## HfWS2Te2 (P-3m1), -1.5% biaxial strain parallel to (0001), zero out-of-plane strain
HSE06+D3(BJ) results
density of states within about 0.4 eV of the Fermi level: 0.331 states/eV per atom